First-principles data

| crystal | symmetry | system | functional | remark | result | measured |
|---|---|---|---|---|---|---|
| CeHfO$_4$ (cerium hafnium oxide) | No. 123 | 1 + 1 superlattice | GGA-PBEsol | - | atomic volume 11.9 Å³ per atom | - |
| ordered In$_{0.5}$Ga$_{0.25}$Al$_{0.25}$P | No. 25 | - | GGA-PBE | - | computed band-gap energy 1.15 eV | In0.5Ga0.25Al0.25P (alloy, F-43m): band gap 2.25 eV (disordered alloy, at direct-indirect crossover composition) |
| Ca$_4$AsPO | No. 107 | 3 + 3 superlattice | PW91 | - | electron effective mass 0.28 m_e | - |
| Mn$_2$Cd$_2$AsPI$_2$ | No. 156 | 1 + 1 superlattice | MACE-MPA-0 (machine-learned potential) | - | atomic volume 25.0 Å³ per atom | - |
| Ti$_2$CuRuNi$_2$Al$_2$ | No. 99 | 2 + 2 superlattice | WC | - | near-Fermi-level density of states (DOS, window half-width ≈ 0.4 eV) 0.595 states/eV per atom; degree of spin polarisation around E$_F$ 2.08 %; max. atomic spin moment m$_s$ 0.151 Bohr magnetons | - |
| ordered W$_{0.5}$Mo$_{0.5}$SeS | No. 156 | 2 + 2 superlattice | GFN1-xTB (tight binding) | - | atomic volume 18.3 Å³ per atom | - |
| intermetallic Na$_6$ZnAlSn | No. 8 | 1 + 1 superlattice | SevenNet-l3i5 (machine-learned potential) | - | bulk modulus 17 GPa | - |
| PdNiSiGe | Pm | 1 + 1 superlattice | GGA-PBEsol | - | atomic volume 13.9 Å³ per atom | - |
| ordered Hf$_{0.5}$Ti$_{0.5}$Si$_{0.5}$Ge$_{0.5}$ | No. 6 | - | r²SCAN | - | avg. distance from Hf to its 6 NNs 2.730 Å | - |
| CoPtNi2Cu2 | P3m1 | 2 + 2 superlattice | PET-OMat-S (machine-learned potential) | - | atomic volume 12.2 Å³ per atom | - |
| AlGaAs2 | P3m1 | 2 + 2 superlattice | GFN1-xTB (tight binding) | - | atomic volume 22.8 Å³ per atom | - |
| SbAsS$_2$I$_2$ | No. 26 | 2 + 2 superlattice | GLLB-SC | doubtful | directionally averaged hole effective mass (harmonic mean) 0.634 m_e | - |